First-principles data

Formula & System & Functional & Remark & Charge-state 0 formation energy (E$_F$ at the VB maximum) [eV] & Charge-state -1 formation energy (E$_F$ at the VB maximum) [eV] & Formation energy ΔE$_f$ with the Fermi level at the center of the bandgap [eV] \\
\hline
3C-silicon carbide & Y substituting for Si, in the growth that favours it most, with chemical potentials relative to the elements of -1.23 eV for Y and -0.58 eV for Si & r2SCAN with HSE06 band edges & not converged with the cell's size; not checked against measurements & 5.11 & 6.24 & 5.11 \\